With r²SCAN+rVV10, we obtain for monoclinic SrLa₂Cu₂ZnTe₃Se₃ (Cm, No. 8) a static dielectric constant for point-charge screening of 13.4.
With DFT-HSE06, we obtain for cubic Sr₈ON₄ (F-43m, No. 216) a calculated band gap Eg of 0.85 eV.
Calculations on tetragonal Mg₄Ni₃O₈ (I4/mmm, No. 139) with DFT-HSE06 yield a largest atomic magnetic moment of 1.67 Bohr magnetons, a μ_0M_s of 0.00 T and a lowest energy among non-FM spin configurations, referenced to FM of -120 meV per magnetic atom.
Calculations on cubic Sn₂Nb₃O₉ (I23, No. 197) with DFT-r2SCAN yield a largest atomic magnetic moment of 0.16 Bohr magnetons, a μ_0M_s of 0.06 T, a modulus of the electron spin polarization P(EF) of 74 % and a lowest energy among non-FM spin configurations, referenced to FM of 6 meV per magnetic atom.
With DFT-HSE06, we obtain for BaSr2ONF (Pnma) (no spin) a cell volume per atom of 19.6 Å³ per atom.
With DFT-r2SCAN, we obtain for monoclinic Au₉Ti₂₄N₁₆ (Cm, No. 8) a cell volume per atom of 12.3 Å³ per atom.
Calculations on orthorhombic ordered Ga₁.₅Al₀.₅O₃ (Pna2₁, No. 33) with r²SCAN+rVV10 yield a highest hole effective mass in any crystal direction of 25.18 m_0 and a VB1–VB2 splitting at the VBM of 0.02 eV.
Calculations on Mo4O11 (R-3m) with r²SCAN+rVV10 yield a formation energy per atom of -2.08 eV per atom. In experiments on Mo4O11 (phase not stated), the formation enthalpy is -2809.3 kJ/mol (298 K).
Calculations on hexagonal CrGe₂ (P6₂22, No. 180) (spin-paired calculation) with DFT-r2SCAN yield a cell volume per atom of 13.6 Å³ per atom.
Calculations on Pd3S2 (R32) with DFT-r2SCAN yield a net magnetic moment μ of 0.00 Bohr magnetons per atom.
Calculations on monoclinic Ag₆AuSc₅(SeO₄)₁₂ (C2/m, No. 12) with DFT-r2SCAN yield a formation energy per atom of -1.16 eV per atom.
Calculations on monoclinic Ca₂PbSnSi₂O₁₀ (P2₁/m, No. 11) with DFT-r2SCAN yield a ρ of 4.83 g/cm3, an energy relative to the most stable decomposition products of 97 meV/atom and an atomization energy per atom of 5.48 eV per atom.
With DFT-r2SCAN, we obtain for monoclinic Pd₁₁Ag₂₄Te (Cm, No. 8) a formation energy per atom of -0.07 eV per atom.
With DFT (LDA), we obtain for trigonal Ta₃In₂C₂ (P-3m1, No. 164) (compare: mixture) a LDA equilibrium volume of 14.97 Å³ per atom and an E_form calculated within the LDA of -0.475 eV per atom.
With r²SCAN+U, we obtain for triclinic SrCa₁₅YCu₃₁O₆₄ (P1, No. 1) a calculated band gap Eg of 0.49 eV.
Calculations on NaRu4Ga2Al3 (P4/mmm) with r²SCAN+rVV10 yield a cell volume per atom of 14.6 Å³ per atom.
With DFT-r2SCAN, we obtain for the (103) surface of Ca3AlGe2 (Pnma) a surface energy per unit area of 0.77 J/m².
Calculations on the (20-21) surface of SrIn2P2 (P63/mmc) with r²SCAN+rVV10 (remark: may be polar) yield a surface energy per unit area of 0.94 J/m².
With DFT-r2SCAN, we obtain for trigonal Ta₂SbO₆F₃ (P-3c1, No. 165) a cell volume per atom of 14.0 Å³ per atom.
With DFT-HSE06, we obtain for half-Heusler TaRuSb a net magnetic moment μ of 0.00 Bohr magnetons per atom.
Calculations on GdAl23Si6O48 (Pm) with PBE0 yield a ρ of 3.81 g/cm3 and an energy relative to the most stable decomposition products of 80 meV/atom.
With DFT-r2SCAN, we obtain for interstitial H in WReCo2P2 (Pmn21) a H binding energy (one added atom) of -1.29 eV, a ΔV_rel(H_i) of 3.0 Å³ and a Δμ_tot of the cell upon incorporation of a single H atom of 0.66 Bohr magnetons.
Calculations on an orthorhombic Ag₂CdGeS₄(120) slab (Pmn2₁, No. 31) with r²SCAN+rVV10 (remark: perhaps lowered by a distortion) yield a surface energy per unit area of 0.37 J/m².
Calculations on hexagonal RbHf₄B₂BiSe₂ (P6₃/mmc, No. 194) with r²SCAN+rVV10 yield a net magnetic moment μ of 0.00 Bohr magnetons per atom.
With DFT-HSE06, we obtain for triclinic PbTi₈Ge₁₅O₄₈ (P1, No. 1) a formation energy per atom of -2.12 eV per atom.
With DFT-r2SCAN, we obtain for NaLaTa2O7 (Ima2) a ρ of 7.20 g/cm3 and an atomization energy per atom of 6.91 eV per atom.
With r²SCAN+rVV10, we obtain for monoclinic P₂Te₃ (P2₁/c, No. 14) a rigidity modulus of 13 GPa and a modulus of elasticity of 31 GPa.
With DFT-PBEsol, we obtain for tetragonal Ti₄MoB₂HTe (I4/mcm, No. 140) a rigidity modulus of 129 GPa and a modulus of elasticity of 314 GPa.
With DFT-r2SCAN, we obtain for tetragonal Ta₃NbW₂Re₄ (I4/mmm, No. 139) a bulk modulus of 298 GPa.
With DFT-r2SCAN, we obtain for orthorhombic Ti₁₆N₁₉ (Fmmm, No. 69) a ρ of 4.55 g/cm3, an energy relative to the most stable decomposition products of 51 meV/atom, an atomization energy per atom of 6.51 eV per atom and a N(EF) of 0.23 per eV per atom.
With DFT-r2SCAN, we obtain for the (11-1) surface of WAl4 (Cm) a surface energy per unit area of 1.58 J/m².
With DFT-r2SCAN, we obtain for triclinic Ge₂Ir₂O₃ (P-1, No. 2) a net magnetic moment μ of 0.00 Bohr magnetons per atom.